First-principles data

Crystal	Space group	Functional	Pressure coefficient of the highest-frequency mode [cm-1/GPa]	Mode Grüneisen parameter γ of the highest optical phonon	Lowest Grüneisen parameter among modes from 50 cm-1 upward	Bulk modulus [GPa]
In2TeSe	#187	r²SCAN+rVV10	4.9	0.53	0.4	23
Tb4FeGa6Ge6	#229	r²SCAN	4.5	1.85	1.5	83